V₄N₂AsSb (#187) by LAK -> mean atomic volume 13 Å3/atom
HfAuCuIn (#216) by GGA-PBEsol -> mean atomic volume 17 Å3/atom